{"formula": "stannite-type Cu2HgGeS4", "case": "(100) slab, 10.9 Å slab", "xc": "DFT (r2SCAN)", "mean distance to the nearest neighbour [Å]": 2.321, "distance between the film's outermost nuclei [Å]": 11.16, "shortest distance between two atoms [Å]": 2.168}
{"formula": "Mg2Ni4C", "sg": "#141", "case": "(001) slab, 5.6 Å slab", "xc": "BLYP", "density of states within about 0.2 eV of the Fermi level [states/eV per atom]": 0.807}
{"formula": "TiPtSi2", "sg": "#31", "xc": "HISS+SOC", "theoretical band gap [eV]": 0.00}
{"formula": "W3Si4", "sg": "#139", "case": "Zn_Si (10-fold site), doped with 5% zinc", "xc": "AM05", "density of states within about 0.4 eV of the Fermi level [states/eV per atom]": 0.257}